Calculated properties

[GGA-PBEsol] hexagonal BeHg2STe2 [P63mc, no. 186]: E_f = -0.21 eV atom⁻¹